SrCdSn2O6 (R3) was studied in DFT (PBEsol), where its polycrystalline transverse sound velocity equals 2.702 km s⁻¹ and its Debye temperature from elastic constants equals 375.9 K.
Within DFT (PBEsol), Nb2WMo (Pmmm) is found to have a polycrystalline transverse sound velocity of 2.705 km s⁻¹ and a Debye temperature from elastic constants of 356.4 K.
Within PET-OMAD-S (machine-learned potential), CaMgScAg3 (I4/mmm) is found to have a polycrystalline transverse sound velocity of 1.611 km s⁻¹ and a Debye temperature from elastic constants of 197.9 K.
AlScIn2N4 (Cm) was studied in DFT (PBEsol), where its polycrystalline transverse sound velocity equals 4.191 km s⁻¹ and its Debye temperature from elastic constants equals 619.1 K.
BaAgAuF6 (C2) was studied in DFT (PBEsol), where its polycrystalline transverse sound velocity equals 1.280 km s⁻¹ and its Debye temperature from elastic constants equals 167.0 K.
Within DFT (PBEsol), MgCdPbSiPAs3 (P1) is found to have a polycrystalline transverse sound velocity of 2.177 km s⁻¹ and a Debye temperature from elastic constants of 246.3 K.
Within HISS, CaAlGaPo4 (I222) is found to have a polycrystalline transverse sound velocity of 1.310 km s⁻¹ and a Debye temperature from elastic constants of 134.5 K.
Within DFT (PBEsol), Pb2BiInS5 (Cmc21) is found to have a polycrystalline transverse sound velocity of 1.700 km s⁻¹ and a Debye temperature from elastic constants of 195.9 K.
Within DFT (PBEsol), Cd2MgSeTe2 (Imm2) is found to have a polycrystalline transverse sound velocity of 1.644 km s⁻¹ and a Debye temperature from elastic constants of 174.3 K.
Sc2NiPtSb2 (P-4m2) was studied in r2SCAN meta-GGA, where its polycrystalline transverse sound velocity equals 2.827 km s⁻¹ and its Debye temperature from elastic constants equals 344.1 K.
MgGaAlSe2Te2 (C2) was studied in DFT (PBEsol), where its polycrystalline transverse sound velocity equals 1.955 km s⁻¹ and its Debye temperature from elastic constants equals 212.9 K.
Mg2SiGeO6 (C2/m) was studied in DFT (PBEsol), where its polycrystalline transverse sound velocity equals 4.501 km s⁻¹ and its Debye temperature from elastic constants equals 727.7 K.
AgCuIn2Se2S2 (P1) was studied in MACE-MPA-0 (machine-learned potential), where its polycrystalline transverse sound velocity equals 1.736 km s⁻¹ and its Debye temperature from elastic constants equals 198.3 K.
SrCa2SSe2 (Immm) was studied in DFT (PBEsol), where its polycrystalline transverse sound velocity equals 2.981 km s⁻¹ and its Debye temperature from elastic constants equals 333.1 K.
Within HISS, SrCaLa4In2N2 (I4/mmm) is found to have a polycrystalline transverse sound velocity of 2.880 km s⁻¹ and a Debye temperature from elastic constants of 316.3 K.
BaCa2Si6 (R-3) was studied in PET-OMAD-S (machine-learned potential), where its polycrystalline transverse sound velocity equals 3.244 km s⁻¹ and its Debye temperature from elastic constants equals 382.0 K.
Within DFT (PBEsol), MgZn2AsClI2 (Pm) is found to have a polycrystalline transverse sound velocity of 1.634 km s⁻¹ and a Debye temperature from elastic constants of 176.4 K.
Within DFT (PBEsol), Cu2HgSiSe3S (Cm) is found to have a polycrystalline transverse sound velocity of 2.070 km s⁻¹ and a Debye temperature from elastic constants of 250.0 K.
Within MACE-MPA-0 (machine-learned potential), CoCuNi2 (P2/m) is found to have a polycrystalline transverse sound velocity of 3.130 km s⁻¹ and a Debye temperature from elastic constants of 465.8 K.
NaCd2InSe3S (Cm) was studied in PET-MAD-S 1.6 (machine-learned potential), where its polycrystalline transverse sound velocity equals 1.585 km s⁻¹ and its Debye temperature from elastic constants equals 174.0 K.
KRbCl2F2 (Cmcm) was studied in DFT (PBEsol), where its polycrystalline transverse sound velocity equals 1.758 km s⁻¹ and its Debye temperature from elastic constants equals 206.1 K.
Sn3PbGe2Si2 (C2) was studied in PET-OMAD-S (machine-learned potential), where its polycrystalline transverse sound velocity equals 2.027 km s⁻¹ and its Debye temperature from elastic constants equals 221.9 K.
Within DFT (PBEsol), ordered Ga0.2Al0.8Sb (I-4m2) is found to have a polycrystalline transverse sound velocity of 2.561 km s⁻¹ and a Debye temperature from elastic constants of 275.8 K.
Cs2SCl4IBr (I4mm) was studied in DFT (PBEsol), where its polycrystalline transverse sound velocity equals 1.280 km s⁻¹ and its Debye temperature from elastic constants equals 134.5 K.
Within DFT (PBEsol), LaInSe2 (P21/m) is found to have a polycrystalline transverse sound velocity of 2.235 km s⁻¹ and a Debye temperature from elastic constants of 250.4 K.
Ca4Cu4SbAs3 (I4mm) was studied in SevenNet-l3i5 (machine-learned potential), where its polycrystalline transverse sound velocity equals 2.096 km s⁻¹ and its Debye temperature from elastic constants equals 254.5 K.
Within DFT-LDA, Y2SSe2 (Immm) is found to have a polycrystalline transverse sound velocity of 2.421 km s⁻¹ and a Debye temperature from elastic constants of 271.1 K.
Na2SiS3 (Cmc21) was studied in DFT (PBEsol), where its polycrystalline transverse sound velocity equals 2.416 km s⁻¹ and its Debye temperature from elastic constants equals 280.8 K.
Mg4ZnCdS6 (C2/m) was studied in r2SCAN meta-GGA, where its polycrystalline transverse sound velocity equals 3.633 km s⁻¹ and its Debye temperature from elastic constants equals 459.6 K.
Within r2SCAN meta-GGA, iron thiogermanate (Fe2GeS4) (I-42m) is found to have a polycrystalline transverse sound velocity of 2.524 km s⁻¹ and a Debye temperature from elastic constants of 304.0 K.
Within EAM (force field), ZrPd4Pt4 (Cm) is found to have a polycrystalline transverse sound velocity of 1.564 km s⁻¹ and a Debye temperature from elastic constants of 210.8 K.
Within HSE06 hybrid DFT, CdSbO2I (P21/m) is found to have a polycrystalline transverse sound velocity of 1.557 km s⁻¹ and a Debye temperature from elastic constants of 189.1 K.